At the r²SCAN level, a (101)-oriented tetragonal Sr8Pd23PtO32 surface (I-4m2, no. 119) shows a γ_surf of 1.65 J/m2.